compound & symmetry & case & theory & remark & result \\
\hline
intermediate in the aqueous cleavage of the Ge-H bond of GeH(SiH3)F-H (a cluster model of SiGe) by F⁻ & - & 3 further explicit waters, etchant at 1 mol/L, associative path; at this point: adduct & ωB97M-V/SMD//B3LYP-D4 & - & Wiberg bond order between the central Ge and the leaving H 0.94; IAO-derived charge of the germanium center 0.66 e; IAO-derived partial atomic charge on the H being displaced -0.10 e; Ge–O Wiberg index for the newly created bond 0.48 \\
GaAl7N8 & Cm & In on Al's site, an ordered alloy, on the 2a site with 4 N neighbours at a mean 1.90 Å & r2SCAN with HSE06 band edges & - & single stable charge state of the dopant 0.00 e \\
InGaZnO4 in a low-density amorphous state at 5.53 g/cm³ & - & O atom (neighbours Ga at 1.80 Å (which has 4 O), In at 2.09 Å (5 O), In at 2.23 Å (6 O); 2.73 Å from the defect) at an O vacancy holding two H (charge 0; as two H on metals; the missing O was bonded to 2 In and 1 Zn; nearest metals In at 2.0 Å, Zn at 2.1 Å, In at 2.1 Å, Zn at 3.6 Å and Zn at 3.6 Å) & LAK on r2SCAN geometries & such values missed their lab check; a learned potential made the glass & oxygen-17 quadrupolar coupling C_Q 3.76 MHz; asymmetry ηQ of the quadrupole coupling tensor 0.74 \\
CrB-type PdZr & - & r2SCAN-optimized geometry with lattice parameters a < c < b & HSE06 + Boltzmann transport with a constant mean free path & not checked against measurements; the lattice has imaginary phonons at 295 K in one or more functionals & relative resistivity change in a transverse magnetic field (orbital effect, averaged over three axes, B times mean free path of 100 T nm) 0.99 %; relative resistivity change in a transverse magnetic field (orbital effect, averaged over three axes, B times mean free path of 1000 T nm) 32 %; orbital magnetoresistance with field parallel to current (average of three axes, B times mean free path = 100 T nm) 0.52 %; orbital magnetoresistance with field parallel to current (average of three axes, B times mean free path = 1000 T nm) 15 % \\
Zr(NEtMe)4 adsorbed on α-quartz SiO2(0001) with 9.7 geminal silanols per nm² & - & molecular adsorption, coverage 0.70 nm⁻² & r2SCAN+rVV10 & at best metastable, as a reacted form is lower in r2SCAN+rVV10 & substrate deformation energy E_def,sub 0.01 eV; deformation energy of the adsorbate 0.09 eV; ΔE_int of the deformed adsorbate and slab -0.92 eV; non-local van der Waals contribution to the adsorption energy -0.66 eV \\
polar o-HfO2 with 3.12% of the cations replaced by Mg and 1.56% of the O sites left vacant as compensation & - & (111) film, in-plane biaxial strain +3%, a single quasi-random Hf31MgO63 configuration & DFT (LDA) & not checked against measurements & a lattice parameter 5.236 angstrom; cell length b 5.042 angstrom; c-axis lattice parameter 5.048 angstrom \\
GaN & - & interstitial H atom neighboring a Ga vacancy defect, charge 0, spin 1, about Cs symmetry, nucleus: Ga with 4 N at 1.93 to 1.95 Å, 1.93 Å from the atom with the most spin, mean of 2 alike, the lower in isotropic coupling's size of 2 such & DD-PBE0 on HSE06 geometries & the isotropic part lacks core polarization & ⁶⁹Ga isotropic hyperfine coupling -48.0 MHz; axial hyperfine coupling constant b of ⁶⁹Ga (with A∥ = a + 2b) 0.41 MHz \\
gaseous AlBr3(py) & - & name: tribromo(pyridine)aluminium & r2SCAN-D4//ωB97X-D3(BJ) & not checked against measurements & vertical IE 9.02 eV; adiabatic ionization potential 8.84 eV; electron affinity at the fixed neutral geometry 1.05 eV; AEA 1.56 eV; vertical electron detachment energy of the anion 1.82 eV \\
a-In–Ga–Zn–O with cation ratio In:Ga:Zn = 2:1:2 & - & O atom (neighbours Zn at 1.93 Å (which has 3 O), In at 2.04 Å (5 O), In at 2.09 Å (5 O); 3.02 Å from the defect) at an O vacancy (charge +1; the missing O was bonded to 1 In and 3 Zn; nearest metals Zn at 1.5 Å, Zn at 2.1 Å, In at 2.5 Å, Zn at 3.5 Å and Ga at 3.6 Å) & DFT-r2SCAN & not checked against measurements; a learned potential made the glass; it may ionize in a larger cell; this form is never the stable one in HSE06 & ¹⁷O isotropic hyperfine coupling constant -29.3 MHz; smallest-magnitude principal component of the oxygen-17 hyperfine interaction -22.1 MHz; intermediate-magnitude ¹⁷O A-tensor principal component -22.6 MHz; largest-magnitude principal component of the oxygen-17 hyperfine interaction -43.2 MHz \\
dissociation of adsorbed Mo(CH3)Cl into adsorbed Mo(CH3) and Cl on Mo(110) & - & - & RPBE//rev-vdW-DF2 & this method puts whole depositions too far uphill & reaction energy at infinite separation of the adsorbed species 0.33 eV \\
Si(111), with one F on each top Si atom & - & etch step (*Si)2SiF2 + HCl(g) → (*Si)SiClF2 + *SiH (HCl breaking the Si-Si back bond; once the site has reacted with 1 F2), 1.15 nm² cell & r2SCAN+rVV10 & this method missed its lab check on barriers; an adsorbed atom starts beneath the surface & activation energy from the adsorbed state 1.44 eV; energy of the transition state with respect to the infinitely separated reactants 1.28 eV; overall forward barrier (maximum energy rise between any two states in reaction order) 1.44 eV \\
amorphous In-Ga-Zn oxide (In:Ga:Zn = 1:2:1) & - & O atom (bonded to 1 In, 1 Ga and 1 Zn; 2.92 Å from the defect) at an O vacancy (charge 0; the missing O was bonded to 1 In, 2 Ga and 1 Zn; nearest metals In at 1.4 Å, Ga at 1.8 Å, Zn at 2.5 Å, Ga at 2.5 Å and Ga at 3.5 Å) & DFT-r2SCAN & such values missed their lab check; a learned potential made the glass & oxygen-17 quadrupolar coupling C_Q 4.33 MHz; asymmetry ηQ of the quadrupole coupling tensor 0.65 \\
4H-SiC & P63mc & Sn on C's site, on the 2b site with 4 Si neighbours at a mean 1.88 Å & DD-RSH-CAM & - & 0–0 transition energy for electron capture starting from charge state +1 2.27 eV; reorganisation energy λ for electron capture by a centre of charge +1 0.38 eV; average phonon energy for electron capture in charge state +1 83 meV; lower bound on the Huang–Rhys factor S for electron capture in charge state +1 4.6; classical barrier height Eb for radiationless electron capture at defect charge +1 2.32 eV; luminescence band maximum for radiative capture of an electron by the defect with charge +1 1.88 eV \\
isolated neutral Sn–Hf diatomic system & - & lowest-energy state found, with respect to the isolated atoms & scalar-relativistic PBE0 & not checked against measurements; lacks spin-orbit coupling, which matters here & interaction energy at a separation of 1.1 Å 176.9 eV; interaction energy at a separation of 1.2 Å 116.9 eV; interaction energy at a separation of 1.3 Å 77.68 eV; interaction energy at a separation of 1.4 Å 51.51 eV; interaction energy at a separation of 1.5 Å 34.12 eV; interaction energy at a separation of 1.6 Å 22.28 eV \\
an adlayer of atomic H on Si-terminated hexagonal MoSi2(10-11) & - & 1.07 nm² cell & optB88-vdW//rev-vdW-DF2 & not checked against measurements; lies above a mixture of thinner and denser layers in rev-vdW-DF2 & average formation energy per adsorbate with respect to H2 gas, 9.4 adsorbates/nm² -0.23 eV \\
non-crystalline In2O3 & - & In atom (bonded to 6 O; 3.24 Å from the defect) at interstitial H (charge -1; as a hydroxyl; nearest metals In at 2.6 Å, In at 2.7 Å, In at 3.0 Å, In at 3.2 Å and In at 3.2 Å) & HSE06 on r2SCAN geometries & such values missed their lab check, which had only other elements; a learned potential made the glass; it may ionize in a larger cell; metals trap two of the electrons, and in HSE06 such forms are almost never as stable as charge +1; includes a lasting rearrangement of the glass & QCC C_Q for In-115 129 MHz \\